crystal	symmetry	theory	remark	result
cubic IrCd2 intermetallic	Fm-3m, No. 225	DFT (PBEsol)	-	elastic constant C44 24.62 GPa; Drude plasma energy (mean over directions) 4.998 eV; resistivity times mean free path, ρλ (mean over directions) 14.67 10⁻¹⁶ Ω m²; Poisson's ratio (Hill average) 0.394; longitudinal speed of sound in a polycrystal 3.549 km/s; transverse speed of sound in a polycrystal 1.483 km/s
tetragonal beryllium cadmium selenide BeCd4Se5	I-4, No. 82	PET-OMat-S+D3(BJ) (machine-learned potential)	-	elastic constant C44 26.86 GPa; Poisson's ratio (Hill average) 0.342; longitudinal speed of sound in a polycrystal 3.815 km/s; transverse speed of sound in a polycrystal 1.868 km/s; elastic Debye temperature 211.7 K
Sr2MgO2ClBr	I4mm	MACE-MPA-0 (machine-learned potential)	-	elastic constant C44 20.28 GPa; Poisson's ratio (Hill average) 0.206; longitudinal speed of sound in a polycrystal 4.483 km/s; transverse speed of sound in a polycrystal 2.727 km/s; elastic Debye temperature 328.4 K
MoCo3Si4	R3	PET-OMat-S (machine-learned potential)	-	elastic constant C44 89.58 GPa; Poisson's ratio (Hill average) 0.296; longitudinal speed of sound in a polycrystal 6.736 km/s; transverse speed of sound in a polycrystal 3.626 km/s; elastic Debye temperature 525.1 K
rhombohedral Al3B2P3Sb2	R3m, No. 160	MACE-MPA-0 (machine-learned potential)	-	elastic constant C44 32.03 GPa; Poisson's ratio (Hill average) 0.336; Vickers hardness (empirical estimate) 5.077 GPa; longitudinal speed of sound in a polycrystal 6.093 km/s; transverse speed of sound in a polycrystal 3.027 km/s; elastic Debye temperature 373.4 K
tetragonal cesium lithium magnesium sulfide CsLiMgS2	I-4m2, No. 119	MACE-MPA-0+D3(BJ) (machine-learned potential)	-	elastic constant C44 17.80 GPa; Poisson's ratio (Hill average) 0.195; longitudinal speed of sound in a polycrystal 4.025 km/s; transverse speed of sound in a polycrystal 2.479 km/s; elastic Debye temperature 281.8 K
rhombohedral potassium vanadium chloride KVCl6	R-3, No. 148	PET-OMAD-S (machine-learned potential)	-	elastic constant C44 8.14 GPa; Poisson's ratio (Hill average) 0.307; longitudinal speed of sound in a polycrystal 2.717 km/s; transverse speed of sound in a polycrystal 1.434 km/s; elastic Debye temperature 164.9 K
hcp In	-	DFT (r2SCAN)	-	elastic constant C44 -1.67 GPa
trigonal In2Al4N3Sb3	P3m1, No. 156	MACE-MPA-0 (machine-learned potential)	doubtful: it relaxed to a cell whose proportions differ from the given one's by over 8%	elastic constant C44 19.79 GPa; Poisson's ratio (Hill average) 0.378; longitudinal speed of sound in a polycrystal 3.981 km/s; transverse speed of sound in a polycrystal 1.762 km/s; elastic Debye temperature 215.7 K
tetragonal Na2KPS4	I-42m, No. 121	PET-OMat-S (machine-learned potential)	-	elastic constant C44 12.15 GPa; Poisson's ratio (Hill average) 0.331; longitudinal speed of sound in a polycrystal 4.195 km/s; transverse speed of sound in a polycrystal 2.110 km/s; elastic Debye temperature 238.5 K
rhombohedral In5Ga2Sb3As4	R3m, No. 160	PET-OMAD-S (machine-learned potential)	-	elastic constant C44 20.83 GPa; Poisson's ratio (Hill average) 0.296; Vickers hardness (empirical estimate) 3.498 GPa; longitudinal speed of sound in a polycrystal 3.785 km/s; transverse speed of sound in a polycrystal 2.036 km/s; elastic Debye temperature 219.6 K
trigonal ordered Ga0.5Al2.5N2P	P3m1, No. 156	PET-MAD-S 1.6 (machine-learned potential)	-	elastic constant C44 72.22 GPa; Poisson's ratio (Hill average) 0.283; Vickers hardness (empirical estimate) 11.27 GPa; longitudinal speed of sound in a polycrystal 8.559 km/s; transverse speed of sound in a polycrystal 4.705 km/s; elastic Debye temperature 660.0 K
CaWSe4	I41/a	PET-OMAD-S (machine-learned potential)	-	elastic constant C44 11.45 GPa; highest zone-centre vibration of the computed cell 308.1 cm⁻¹; Poisson's ratio (Hill average) 0.359; longitudinal speed of sound in a polycrystal 3.034 km/s; transverse speed of sound in a polycrystal 1.425 km/s; elastic Debye temperature 159.9 K
cubic cobalt palladium silicide CoPdSi	F-43m, No. 216	DFT (PBEsol)	-	elastic constant C44 47.22 GPa; Drude plasma energy (mean over directions) 5.399 eV; resistivity times mean free path, ρλ (mean over directions) 9.116 10⁻¹⁶ Ω m²; Poisson's ratio (Hill average) 0.351; longitudinal speed of sound in a polycrystal 5.911 km/s; transverse speed of sound in a polycrystal 2.829 km/s
tetragonal Zn2ScPd3 intermetallic	P4/mmm, No. 123	PET-OMAD-S (machine-learned potential)	-	elastic constant C44 57.29 GPa; Poisson's ratio (Hill average) 0.390
trigonal CoNiCuAl3 intermetallic	P3m1, No. 156	EAM (force field)	-	elastic constant C44 22.60 GPa; Poisson's ratio (Hill average) 0.381; longitudinal speed of sound in a polycrystal 4.618 km/s; transverse speed of sound in a polycrystal 2.022 km/s; elastic Debye temperature 286.6 K